First-principles data

Compound	Space group	Method	Remark	Undoped Seebeck coefficient (a, 300 K) [μV/K]	Undoped Seebeck coefficient (a, 600 K) [μV/K]	Undoped Seebeck coefficient (a, 900 K) [μV/K]	Undoped Seebeck coefficient (c, 300 K) [μV/K]	Undoped Seebeck coefficient (c, 600 K) [μV/K]	Undoped Seebeck coefficient (c, 900 K) [μV/K]
tetragonal PrTeCl	P4/nmm	r²SCAN + spin-orbit coupling	The undoped crystal's own electrons and holes change the coefficient by 10 μV/K or more up to 10¹⁸ per cm³ at 600 K and up to 10¹⁹ at 900 K, and the second set's often at heavier doping and lower temperature too. Those values hang on the gap, and on giving electrons and holes the same relaxation time. r2SCAN usually makes a gap too narrow. In the DFT code and without spin-orbit coupling, HSE06 gives these bands a gap of 1.01 eV	82	-4	-40	-443	-236	-154